Computed values

crystal	symmetry	theory	enthalpy of formation [eV/atom]
Ba6V3SbO16	R3m, #160	r2SCAN	-2.94
Cu2MoO6	P4_2/mnm, #136	r2SCAN+U	-1.12
MgCd3Se4	P-43m, #215	r2SCAN+rVV10	-0.91
SmNiSi2	Cmcm, #63	r2SCAN	-0.87